Calculated properties

GFN1-xTB (tight binding) gives zinc-blende GaAs (F-43m) (+3% biaxial strain in the (001) plane, other dimensions held) a lowest optical-branch frequency at the BZ center (negative for an imaginary mode) of 189.9 cm^-1. MACE-MPA-0 (machine-learned potential) gives C11b molybdenum disilicide a lowest optical-branch frequency at the BZ center (negative for an imaginary mode) of 254.9 cm^-1. PBE gives Sn3SrBa2O9 (#65) a lowest optical-branch frequency at the BZ center (negative for an imaginary mode) of -44.24 cm^-1. PBE+D3(BJ) gives Ge2S3Se (#156) (on the lattice of Sn2S3Se) a lowest optical-branch frequency at the BZ center (negative for an imaginary mode) of 12.25 cm^-1. SevenNet-0 (machine-learned potential) predicts that AlNiNa2F7 (#74) has a lowest optical-branch frequency at the BZ center (negative for an imaginary mode) of -34.27 cm^-1. MACE-MPA-0 (machine-learned potential) predicts that Pb2MgSe2Te (#44) has a lowest optical-branch frequency at the BZ center (negative for an imaginary mode) of -121.2 cm^-1. SevenNet-l3i5+D3(BJ) (machine-learned potential) predicts that WSSe (#160) (-0.75% biaxial strain in the (0001) plane) has a lowest optical-branch frequency at the BZ center (negative for an imaginary mode) of 164.9 cm^-1. PBEsol gives Pb2HfTiO6 (Amm2) a lowest optical-branch frequency at the BZ center (negative for an imaginary mode) of -61.13 cm^-1.